Simulation summary

Crystal & Case & Functional & Remark & Surface stress along the 6.69 Å cell edge (tensile positive) [N/m] & Tension-positive surface stress at right angles to the cell's 6.69 Å side [N/m] & Shear surface stress abs(f_12) (axis 1 along the 6.69 Å lattice vector) [N/m] \\
\hline
substrate-free HfO2 film 5 cation layers thick, cut parallel to the (-111) plane of the monoclinic P21/c crystal & surface loading of 5 H2O for every 44 Å² of each face & r2SCAN+rVV10 & not checked against measurements & 0.91 & 1.56 & 0.27 \\